Computed values

amorphous SiO2 with 4.1 OH per nm², ethanethiol adsorbed, 1.45 nm² cell
functional: r²SCAN+rVV10
remark: one patch of a glass that a learned potential made; the slab has a lower form
nearest-neighbour distance from the molecule's S to surface H: 2.38 Å
sum of the Bader net atomic charges over the adsorbed molecule: 0.07 e